Computed values

a-Al2O3 (7.2 OH/nm²), reaction O-H* + MoO2Cl2 → O-MoO2Cl* + HCl at a full inhibitor layer of 1,2-ethanedithiol (bound by ethanedithiol + OH* → C2H5S2* + H2O; 2.7 per nm²), less one molecule per cell,, 1.11 nm² cell, gas at 10 Pa by transition-state theory on ωB97M-V//r²SCAN+rVV10 (remark: not checked against measurements; one patch of a glass that a learned potential made; the slab has a lower form; with estimated vibrations) → log10(r_net / s⁻¹) per site at 250 °C, competing reactions neglected 0.9, log10(r_net / s⁻¹) per site at 400 °C, competing reactions neglected 0.3, log10(r_net / s⁻¹) per site at 550 °C, competing reactions neglected 0.0
Ir_4 cluster on the clean wurtzite ZnO(10-10) surface, lowest form found, unreacted with the surface by HSE06+D3(BJ)//r²SCAN+rVV10 (remark: the same calculation in r2SCAN+rVV10 missed its lab check; rests on an intact structure that is metastable against reacting with the surface; the flat form isn't level) → −E_form per atom of the adsorbed cluster, relative to isolated adatoms (positive = stable) 1.85 eV, per-atom atomization energy of the supported cluster, to free atoms and the bare surface 4.35 eV, energy to split into supported clusters of 2 and 2 atoms 2.76 eV
Fe on W's site beside an adatom of H in free-standing monolayer 2H-WS2 by HSE06 (remark: such sites, shapes and spins missed their lab check) → minimum Fe–S distance for defect charge -1 2.37 Å, Fe Bader charge, charge state -1 1.13 e, minimum H–S distance for defect charge -1 1.35 Å, height of hydrogen above the surface atomic plane of the 2D layer (charge state -1) 1.10 Å, H Bader charge, charge state -1 0.02 e, N_↑ − N_↓ (q = -2) 5 μB
gas-phase reaction RuCp2 → RuCp + Cp by CCSD(T)//PBE0-D3(BJ) (remark: not checked against measurements) → BDE at 298 K 612.6 kJ/mol
fcc-Cu bicrystal with interstitial O at the asymmetric Σ27 (1 -4 1)/(-11 -4 5) interface, 35.4° misorientation, site ranked 48 of 91 from the most stable by a learned potential, 1.23 solute atoms per nm² by PBEsol (remark: not checked against measurements) → impurity segregation energy from the most stable site in the copper bulk (negative if the impurity is bound) -0.79 eV
reaction Al(iPr-amd)Cl* → Al(iPr-amd)* + Cl* on Al-terminated θ-CuAl2(001), iPr-amd: N,N'-diisopropylacetamidinate by rev-vdW-DF2 (remark: this method missed its lab check) → reaction barrier measured from the adsorbed reactant 0.50 eV
amorphous SiO2 with 4.1 Si-CH3 per nm², etch step (*O)3Si(CH3) + H2O(g) → (*O)2Si(CH3)(OH) + *OH (H2O breaking the Si-O back bond), at the Si that starts bonded to O at 1.62, O at 1.64, O at 1.67 and C at 1.85 Å, whose 1.62 Å bond breaks, 1.45 nm² cell by r²SCAN+rVV10 (remark: one patch of a glass that a learned potential made; one site of one small amorphous model) → ZPE(TS) − ZPE(adsorbed reactant) -0.04 eV, ΔE_ZPE of the transition state vs. separated reactants 0.02 eV, zero-point energy term in the adsorption energy of the pre-reaction complex 0.06 eV
the aqueous conversion of [BF(OH)2] (trigonal planar, singlet) to [BF(OH)2(H2O)] (tetrahedral, singlet), balanced by liquid water by PBE0-D3(BJ)/SMD//B3LYP-D4 with no outer waters (remark: not checked against measurements) → change in standard Gibbs free energy at 25 °C 26.3 kJ/mol
a-HfO2 with 6.7 OH/nm², etch step *Hf + *OH + HF(g) + H2O(g) → *Hf-F + H2O(g) + H2O(g) (HF turning OH into H2O, with H2O as the proton's relay), 1.19 nm² cell by r²SCAN+rVV10 (remark: one patch of a glass that a learned potential made) → hafnium-fluorine distance in the transition-state geometry, for the bond that forms 2.27 Å, O-H distance at the transition state (a bond that the reaction forms, shorter of two) 1.19 Å, O-H distance at the transition state (a bond that the reaction forms, longer of two) 1.39 Å, interatomic F-H distance in the activated complex (bond cleaved by the reaction) 1.16 Å, interatomic O-H distance in the activated complex (bond cleaved by the reaction) 1.10 Å, interatomic O-Hf distance in the activated complex (bond cleaved by the reaction) 2.15 Å
an isolated pair of neutral Ca and Pd atoms, lowest electronic state found, head-on collision, by centre-of-mass energy by scalar-relativistic r²SCAN (remark: not checked against measurements) → internuclear separation at closest approach for E = 1 eV 1.705 Å, internuclear separation at closest approach for E = 3 eV 1.629 Å, internuclear separation at closest approach for E = 10 eV 1.474 Å, internuclear separation at closest approach for E = 30 eV 1.278 Å, internuclear separation at closest approach for E = 100 eV 1.027 Å, internuclear separation at closest approach for E = 300 eV 0.806 Å
gaseous SiFI, name: fluoroiodosilylene by ωB97X-D3(BJ) → harm. freq. (mode 1/3, ascending) 202 cm⁻¹, harm. freq. (mode 2/3, ascending) 389 cm⁻¹, harm. freq. (mode 3/3, ascending) 857 cm⁻¹
H at an interstitial site in amorphous Ga-Zn oxide (Ga:Zn = 5:1 at. ratio), 174-atom sample no. 3 by DD-PBE0 + transition-state theory with r²SCAN prefactors (remark: a learned potential made the glass; the activation energy is too high, to judge by measurements) → log₁₀ D_eff (cm² s⁻¹) at 100 °C, accounting for trapping in charge state -1, with the Fermi level at the conduction-band minimum -30.7, log₁₀ D_eff (cm² s⁻¹) at 200 °C, accounting for trapping in charge state -1, with the Fermi level at the conduction-band minimum -24.3, log₁₀ D_eff (cm² s⁻¹) at 300 °C, accounting for trapping in charge state -1, with the Fermi level at the conduction-band minimum -20.3, log₁₀ D_eff (cm² s⁻¹) at 400 °C, accounting for trapping in charge state -1, with the Fermi level at the conduction-band minimum -17.4
4H-SiC [P6_3mc, hexagonal], Ge_Si-V_C, 4H polytype, charge +1, spin 1/2, on the hexagonal site of Si and the quasi-cubic site of C, about Cs symmetry, nucleus: Si with 3 C at 1.85 to 1.90 Å, with the most spin, mean of 2 alike by r²SCAN on HSE06 geometries (remark: the isotropic part lacks core polarization) → isotropic part of the ²⁹Si hyperfine tensor -148 MHz, axial spin-dipolar term b of the ²⁹Si A-tensor (A∥ = a_iso + 2b) -18.1 MHz
a-InGaZnO4 (6.9 OH/nm²), N atom (in C10H31N5Ta; bonded to H, 2 C and Ta; donating an H bond to O) of reacted Ta(NMe2)5 (turned into C10H31N5Ta (with H from the slab, on Ga and O)), coverage 0.86 per nm² by HSE06 ΔSCF on r²SCAN+rVV10 geometries (remark: not checked against measurements; one small patch, and a learned potential made the glass; the surface is metastable, as it has a lower form; other products may be lower) → core-level N 1s binding-energy shift (relative to N bonded to 2 C and Ta in gaseous Ta(NMe2)5, the mean over its unlike such atoms) 1.06 eV
the gas-phase ion-pair formation e⁻ + SnF2Cl2 → SnF2Cl⁺ + Cl⁻ + e⁻ by CCSD(T)//ωB97X-D3(BJ) (remark: not checked against measurements) → thermochemical threshold at 0 K 9.59 eV
clean (110) surface of tungsten, tetrakis(dimethylamido)hafnium adsorbed on a full inhibitor layer of isopropanol (bound by iPrOH → C3H7O* + ½ H2; 4.0 per nm²), 1.48 nm² cell by r²SCAN+rVV10 → nearest-neighbour distance from the molecule's Hf to inhibitor H 3.08 Å, elevation of the precursor's Hf above the highest non-hydrogen atom of the undisturbed layer 3.8 Å, Bader charge of the adsorbate 0.02 e
gas-phase dissociation SbHMe2 → SbHMe + CH3 by B2GP-PLYP-D3(BJ)//ωB97X-D3(BJ) (remark: not checked against measurements) → energy required to break the bond at T = 0 K 2.39 eV
a-Ga-Zn-O (cation ratio Ga:Zn = 1:1), O atom (bonded to 1 Ga and 2 Zn; 3.47 Å from the defect) at an O vacancy (charge 0; the missing O was bonded to 2 Ga and 2 Zn; nearest metals Ga at 1.4 Å, Ga at 1.6 Å, Zn at 2.3 Å, Zn at 2.8 Å and Zn at 2.9 Å) by HSE06 on r²SCAN geometries (remark: such values missed their lab check; a learned potential made the glass) → nuclear quadrupole coupling constant C_Q of ¹⁷O -4.73 MHz
Ce-doped tetragonal Hf0.25Zr0.75O2 (P42/nmc) with 3.12% of the cation sites substituted, stress-free, one quasi-random Zr24Hf7CeO64 cell by r2SCAN (remark: not checked against measurements) → calculated Eg (counting any defect levels) 2.7 eV
gaseous Ni(CO)2(PH3), name: dicarbonyl(phosphine)nickel by ωB97X-D3(BJ) → stockholder (Hirshfeld) charge on Ni -0.09 e, net Hirshfeld charge of each carbonyl (CO) ligand -0.04 e, q_Hirshfeld(PH3) 0.18 e
gaseous thionyl chloride (SOCl2), S atom (bonded to O and 2 Cl), isolated molecule by PBEsol ΔSCF on r²SCAN+rVV10 geometries → S 2p3/2 binding energy (referenced to the vacuum level, calibrated to one measured line) 174.16 eV, S 2p3/2 chemical shift referenced to the sulfur atom bonded to 2 H in the free H2S molecule 3.96 eV
interstitial O near the interface of amorphous SiO2 on amorphous InGaZnO4, 2.9 Å into the amorphous InGaZnO4 from interface 2, bonded to 2 O + 1 Zn at charge +2, bonded to 1 In + 1 Si + 2 Zn at charge -2 by HSE06 (remark: one site in one model; its depth differs with its charge; this method missed its lab check) → defect level (+1/0) above EV of a-InGaZnO4 1.15 eV, conduction band minimum of amorphous InGaZnO4 minus the (+1/0) charge transition level 1.47 eV, defect level (+1/0) above EV of a-SiO2 2.32 eV, conduction band minimum of amorphous SiO2 minus the (+1/0) charge transition level 5.15 eV
gas-phase reaction GeCl3(OMe) → GeHCl3 + HCHO by transition-state theory on r²SCAN-D4//PBE0-D3(BJ) (remark: not checked against measurements) → log10 of the high-pressure-limit rate constant in s⁻¹ at 200 °C -18.1, log10 of the high-pressure-limit rate constant in s⁻¹ at 300 °C -12.7, log10 of the high-pressure-limit rate constant in s⁻¹ at 400 °C -8.9
the gas-phase reaction Al(MeCp)(CH3)2 → AlH(CH3)2 + cyclo[C(CH2)CHCHCHCH] by transition-state theory on PBE0-D3(BJ) with Lindemann falloff (remark: the same calculation in ωB97M-V missed its lab check on main-group rates; the saddle lies below the separated products; a bond opens before this saddle, over an unknown barrier) → log₁₀ kub (s⁻¹), upper bound at T = 300 °C and p(N2) = 100 Pa -3.9